Computed values

crystal & space group & system & theory & remark & result \\
\hline
FeSeS & P213 & neutral Se vacancy (V_Se), cell size N_atoms = 24 & GGA-PBEsol & doubtful: the moment doesn't fit the electron count, so bands are partly filled on this k-mesh & total magnetic moment per cell 1.118 μ_B; maximum atom-resolved spin moment 0.296 μ_B \\
K2CdSn & Cmcm & neutral native Sn interstitial (Sn_i), 32-atom host supercell, chemical potentials taken from the elemental phases & LDA & doubtful: it includes the strain energy of another functional's geometry & energy of formation 0.72 eV \\
ordered LaZn2In0.75Ga0.25 & Fmm2 & - & SevenNet-0 (machine-learned potential) & - & Voigt–Reuss–Hill shear modulus 8.69 GPa; isotropic Young's modulus in the Voigt–Reuss–Hill (VRH) scheme 24.74 GPa; highest Gamma-point phonon wavenumber of the calculated cell 188.1 cm-1; mixing enthalpy with respect to Pmma LaZn2In and Pmma LaZn2Ga 4.253 meV/atom; Voigt-Reuss-Hill Poisson ratio ν_VRH 0.423; longitudinal sound velocity vl (polycrystalline) 3.054 km/s \\
NiAgS4 & P2/c & neutral Ni-on-Ag antisite, 24-atom cell, from the pure elements & r²SCAN & - & energy of formation -0.05 eV \\
ordered LiAl0.5Ga0.5Se2 & Pc & - & r²SCAN & - & volume per atom 23.2 Å^3/atom \\
NbMo15 & Pm-3m & neutral antisite Nb on the Mo sublattice (Nb_Mo) (site 4 of 4), cell size N_atoms = 32 & r²SCAN & - & average DOS within approximately ±0.4 eV of the Fermi level 0.533 states/eV per atom \\
(11-20) Sc4Ag2CuAl surface & R-3m & t_film = 4.7 Å & r²SCAN & - & γ_surf 1.30 J/m2 \\
MgRhZn & - & thin (001)-oriented layer, slab thickness of about 14 Å, indexed in the ordered cell, Mg atoms nearest the surface replaced with Cd & r²SCAN & - & work function 4.17 eV \\